Simulation summary

| crystal | case | method | remark | result |
|---|---|---|---|---|
| InGaZnO4 in the amorphous state | O atom (neighbours Ga at 1.85 Å (which has 5 O), Ga at 1.86 Å (4 O), Zn at 2.11 Å (5 O)), quenched sample no. 3, free of defects, convolved with a 1 eV broadening function, energies calibrated on the observed peak of ZnO | LAK with a full core hole on r2SCAN geometries | such values missed their lab check; a learned potential made the glass | onset energy of the oxygen K-edge NEXAFS spectrum at the 0.25 Mb level 532.18 eV; O K-edge absorption centroid position in the 528–548 eV window 538.33 eV; O K-edge NEXAFS peak position (1st of 2) 534.5 eV; position of the 2nd of 2 oxygen K-edge absorption peaks 537.1 eV |
| amorphous InGaZnO_x (In/Ga/Zn molar ratio 5/1/6) | O atom (neighbours Zn at 1.96 Å (which has 4 O), In at 2.02 Å (4 O), In at 2.12 Å (5 O)), quenched sample no. 3, free of defects, convolved with a 1 eV broadening function, energies calibrated on the observed peak of ZnO | r2SCAN with half a core hole | such values missed their lab check; a learned potential made the glass | onset energy of the oxygen K-edge NEXAFS spectrum at the 0.25 Mb level 530.82 eV; O K-edge absorption centroid position in the 528–548 eV window 538.74 eV; O K-edge NEXAFS peak position (1st of 5) 533.0 eV; position of the 2nd of 5 oxygen K-edge absorption peaks 536.0 eV; hν at O K-edge XAS peak 3 of 5 538.3 eV; position of the 4th of 5 absorption peaks at the O K edge 541.4 eV |
| amorphous In-Ga-Zn oxide (In:Ga:Zn = 10:1:1) | O atom (neighbours Zn at 1.98 Å (which has 5 O), In at 2.19 Å (5 O), In at 2.24 Å (6 O), In at 2.37 Å (6 O); 2.38 Å from the defect) at an O vacancy (charge +2; the missing O was bonded to 2 In and 1 Zn; nearest metals In at 2.1 Å, Zn at 2.2 Å, In at 2.6 Å, In at 3.3 Å and In at 3.4 Å), 1 eV broadening, energy scale calibrated to ZnO's measured peak | LAK with a full core hole on r2SCAN geometries | such values missed their lab check; a learned potential made the glass | onset energy of the oxygen K-edge NEXAFS spectrum at the 0.25 Mb level 531.03 eV; O K-edge absorption centroid position in the 528–548 eV window 537.91 eV; O K-edge NEXAFS peak position (1st of 2) 533.7 eV; position of the 2nd of 2 oxygen K-edge absorption peaks 537.0 eV |
| amorphous indium gallium oxide with an atomic In:Ga ratio of 3:1 | random O atom, pristine structure | r2SCAN with a full core hole | such values missed their lab check; a learned potential made the glass | O K-edge absorption onset averaged over the 5 sites bonded to 3 In and 1 Ga (0.25 Mb threshold, 1 eV broadening, calibrated to the measured ZnO peak) 532.11 eV; ⟨E_onset⟩ of the O K edge (mean of 6 sites coordinated to 4 In, σ_abs = 0.25 Mb, broadening 1 eV, aligned to exp. ZnO peak) 531.76 eV; O K-edge absorption onset averaged over the 6 sites bonded to 1 In and 2 Ga (0.25 Mb threshold, 1 eV broadening, calibrated to the measured ZnO peak) 532.27 eV; mean O K-edge centroid energy for 32 sites (528–548 eV window, 1 eV broadening, calibrated against the experimental ZnO peak) 538.34 eV; center of gravity of the O K-edge absorption spectrum between 528 and 548 eV (broadened by 1 eV, calibrated against the measured peak of ZnO, lowest of 32 sites) 537.93 eV; O K-edge NEXAFS centroid position over 528–548 eV, highest among 32 sites, after broadening by 1 eV and aligning to the peak measured for ZnO 538.87 eV |
| amorphous InGaZnO_x (In/Ga/Zn molar ratio 3/1/2) | mean spectrum of 8 random O atoms, quenched sample no. 4, free of defects, convolved with a 1 eV broadening function, energies calibrated on the observed peak of ZnO | r2SCAN with half a core hole | such values missed their lab check; a learned potential made the glass | onset energy of the oxygen K-edge NEXAFS spectrum at the 0.25 Mb level 531.30 eV; O K-edge absorption centroid position in the 528–548 eV window 538.68 eV; O K-edge NEXAFS peak position (1st of 2) 534.8 eV; position of the 2nd of 2 oxygen K-edge absorption peaks 537.4 eV |
| amorphous In-Ga-Zn oxide (In:Ga:Zn = 4:1:1) | O atom (neighbours Zn at 2.00 Å (which has 4 O), In at 2.11 Å (5 O), In at 2.36 Å (5 O), In at 2.41 Å (5 O)), defect-free, quenched sample 3, 1 eV broadening, energy scale calibrated to ZnO's measured peak | r2SCAN with a full core hole | such values missed their lab check; a learned potential made the glass | onset energy of the oxygen K-edge NEXAFS spectrum at the 0.25 Mb level 531.37 eV; O K-edge absorption centroid position in the 528–548 eV window 538.07 eV; O K-edge NEXAFS peak position (1st of 2) 533.3 eV; position of the 2nd of 2 oxygen K-edge absorption peaks 538.0 eV |
| amorphous indium gallium oxide with an atomic In:Ga ratio of 1:1 | O atom (neighbours Ga at 1.90 Å (which has 5 O), Ga at 2.01 Å (5 O), Ga at 2.07 Å (5 O), In at 2.26 Å (6 O)), quenched sample no. 1, free of defects, convolved with a 1 eV broadening function, energies calibrated on the observed peak of ZnO | r2SCAN with a full core hole | such values missed their lab check; a learned potential made the glass | onset energy of the oxygen K-edge NEXAFS spectrum at the 0.25 Mb level 532.47 eV; O K-edge absorption centroid position in the 528–548 eV window 538.90 eV; O K-edge NEXAFS peak position (1st of 5) 534.5 eV; position of the 2nd of 5 oxygen K-edge absorption peaks 536.5 eV; hν at O K-edge XAS peak 3 of 5 538.9 eV; position of the 4th of 5 absorption peaks at the O K edge 540.7 eV |
| amorphous indium zinc oxide with an atomic In:Zn ratio of 1:1 | O atom (neighbours Zn at 1.92 Å (which has 4 O), Zn at 1.95 Å (5 O), Zn at 1.98 Å (4 O), In at 2.09 Å (5 O)), quenched sample no. 3, free of defects, convolved with a 1 eV broadening function, energies calibrated on the observed peak of ZnO | r2SCAN with half a core hole | such values missed their lab check; a learned potential made the glass | onset energy of the oxygen K-edge NEXAFS spectrum at the 0.25 Mb level 532.31 eV; O K-edge absorption centroid position in the 528–548 eV window 539.01 eV; O K-edge NEXAFS peak energy (sole peak) 537.3 eV |
| amorphous InGaZnO_x (In/Ga/Zn molar ratio 5/1/3) | O atom (neighbours Zn at 1.86 Å (which has 4 O), In at 2.12 Å (5 O), In at 2.20 Å (6 O), Zn at 2.28 Å (5 O)), quenched sample no. 1, free of defects, convolved with a 1 eV broadening function, energies calibrated on the observed peak of ZnO | r2SCAN with a full core hole | such values missed their lab check; a learned potential made the glass | onset energy of the oxygen K-edge NEXAFS spectrum at the 0.25 Mb level 531.69 eV; O K-edge absorption centroid position in the 528–548 eV window 538.54 eV; O K-edge NEXAFS peak position (1st of 4) 534.5 eV; position of the 2nd of 4 oxygen K-edge absorption peaks 537.8 eV; hν at O K-edge XAS peak 3 of 4 541.0 eV; position of the 4th of 4 absorption peaks at the O K edge 544.9 eV |
| amorphous InGaZnO_x (In/Ga/Zn molar ratio 1/3/6) | O atom (of a hydroxyl; neighbours Zn at 2.08 Å (which has 5 O), Zn at 2.15 Å (5 O), In at 2.32 Å (6 O); H at 0.966 Å; 0.97 Å from the defect) at interstitial H (charge +1; as a hydroxyl; nearest metals Zn at 2.5 Å, Zn at 2.5 Å, Zn at 2.5 Å, In at 2.6 Å and Zn at 3.1 Å), spectral broadening 1 eV, measured ZnO peak used as the energy calibration standard | LAK with a full core hole on r2SCAN geometries | such values missed their lab check; a learned potential made the glass | onset energy of the oxygen K-edge NEXAFS spectrum at the 0.25 Mb level 533.18 eV; O K-edge absorption centroid position in the 528–548 eV window 539.46 eV; O K-edge NEXAFS peak position (1st of 3) 534.8 eV; position of the 2nd of 3 oxygen K-edge absorption peaks 539.8 eV; hν at O K-edge XAS peak 3 of 3 544.5 eV |
| amorphous InGaZnO_x (In/Ga/Zn molar ratio 1/2/1) | O atom (neighbours Ga at 1.89 Å (which has 4 O), Ga at 1.89 Å (4 O), Ga at 1.98 Å (5 O)), quenched sample no. 3, free of defects, convolved with a 1 eV broadening function, energies calibrated on the observed peak of ZnO | LAK with a full core hole on r2SCAN geometries | such values missed their lab check; a learned potential made the glass | onset energy of the oxygen K-edge NEXAFS spectrum at the 0.25 Mb level 532.79 eV; O K-edge absorption centroid position in the 528–548 eV window 539.08 eV; O K-edge NEXAFS peak position (1st of 3) 534.9 eV; position of the 2nd of 3 oxygen K-edge absorption peaks 540.4 eV; hν at O K-edge XAS peak 3 of 3 544.6 eV |
| amorphous InGaZnO_x (In/Ga/Zn molar ratio 1/1/2) | mean spectrum of 8 random O atoms, quenched sample no. 4, free of defects, convolved with a 1 eV broadening function, energies calibrated on the observed peak of ZnO | LAK with a full core hole on r2SCAN geometries | such values missed their lab check; a learned potential made the glass | onset energy of the oxygen K-edge NEXAFS spectrum at the 0.25 Mb level 532.10 eV; O K-edge absorption centroid position in the 528–548 eV window 538.61 eV; O K-edge NEXAFS peak energy (sole peak) 534.6 eV |
| amorphous InGaZnO_x (In/Ga/Zn molar ratio 2/1/1) | O atom (neighbours In at 2.15 Å (which has 5 O), In at 2.17 Å (6 O), In at 2.18 Å (6 O), In at 2.45 Å (6 O)), quenched sample no. 4, free of defects, convolved with a 1 eV broadening function, energies calibrated on the observed peak of ZnO | r2SCAN with a full core hole | such values missed their lab check; a learned potential made the glass | onset energy of the oxygen K-edge NEXAFS spectrum at the 0.25 Mb level 531.47 eV; O K-edge absorption centroid position in the 528–548 eV window 538.42 eV; O K-edge NEXAFS peak position (1st of 3) 533.0 eV; position of the 2nd of 3 oxygen K-edge absorption peaks 538.3 eV; hν at O K-edge XAS peak 3 of 3 543.1 eV |
| amorphous InGaZnO_x (In/Ga/Zn molar ratio 1/3/2) | O atom (neighbours Zn at 1.85 Å (which has 4 O), Ga at 1.85 Å (4 O), Ga at 1.88 Å (4 O)), quenched sample no. 4, free of defects, convolved with a 1 eV broadening function, energies calibrated on the observed peak of ZnO | r2SCAN with half a core hole | such values missed their lab check; a learned potential made the glass | onset energy of the oxygen K-edge NEXAFS spectrum at the 0.25 Mb level 533.03 eV; O K-edge absorption centroid position in the 528–548 eV window 539.36 eV; O K-edge NEXAFS peak position (1st of 2) 535.2 eV; position of the 2nd of 2 oxygen K-edge absorption peaks 547.0 eV |
| amorphous In-Ga-Zn oxide (In:Ga:Zn = 2:2:1) | O atom (neighbours In at 2.02 Å (which has 5 O), In at 2.06 Å (5 O), In at 2.32 Å (6 O)), defect-free, quenched sample 3, 1 eV broadening, energy scale calibrated to ZnO's measured peak | LAK with a full core hole on r2SCAN geometries | such values missed their lab check; a learned potential made the glass | onset energy of the oxygen K-edge NEXAFS spectrum at the 0.25 Mb level 530.79 eV; O K-edge absorption centroid position in the 528–548 eV window 538.14 eV; O K-edge NEXAFS peak position (1st of 2) 532.3 eV; position of the 2nd of 2 oxygen K-edge absorption peaks 537.1 eV |
| amorphous InGaZnO_x (In/Ga/Zn molar ratio 2/1/2) | O atom (neighbours Ga at 1.87 Å (which has 4 O), Ga at 1.97 Å (4 O), Zn at 2.05 Å (6 O), Zn at 2.06 Å (4 O)), quenched sample no. 3, free of defects, convolved with a 1 eV broadening function, energies calibrated on the observed peak of ZnO | LAK with a full core hole on r2SCAN geometries | such values missed their lab check; a learned potential made the glass | onset energy of the oxygen K-edge NEXAFS spectrum at the 0.25 Mb level 533.24 eV; O K-edge absorption centroid position in the 528–548 eV window 538.66 eV; O K-edge NEXAFS peak position (1st of 3) 535.4 eV; position of the 2nd of 3 oxygen K-edge absorption peaks 538.9 eV; hν at O K-edge XAS peak 3 of 3 546.1 eV |
| Ga2O3 in the amorphous state | O atom (neighbours Ga at 1.83 Å (which has 4 O), Ga at 1.91 Å (5 O), Ga at 1.94 Å (5 O)), quenched sample no. 3, free of defects, convolved with a 1 eV broadening function, energies calibrated on the observed peak of ZnO | LAK with a full core hole on r2SCAN geometries | such values missed their lab check; a learned potential made the glass | onset energy of the oxygen K-edge NEXAFS spectrum at the 0.25 Mb level 532.63 eV; O K-edge absorption centroid position in the 528–548 eV window 539.07 eV; O K-edge NEXAFS peak position (1st of 3) 534.2 eV; position of the 2nd of 3 oxygen K-edge absorption peaks 538.3 eV; hν at O K-edge XAS peak 3 of 3 542.1 eV |
| amorphous InGaZnO_x (In/Ga/Zn molar ratio 4/2/3) | O atom (neighbours Ga at 1.84 Å (which has 4 O), Ga at 1.84 Å (4 O), In at 2.20 Å (6 O)), quenched sample no. 3, free of defects, convolved with a 1 eV broadening function, energies calibrated on the observed peak of ZnO | r2SCAN with half a core hole | such values missed their lab check; a learned potential made the glass | onset energy of the oxygen K-edge NEXAFS spectrum at the 0.25 Mb level 532.83 eV; O K-edge absorption centroid position in the 528–548 eV window 538.87 eV; O K-edge NEXAFS peak position (1st of 3) 535.6 eV; position of the 2nd of 3 oxygen K-edge absorption peaks 537.6 eV; hν at O K-edge XAS peak 3 of 3 545.3 eV |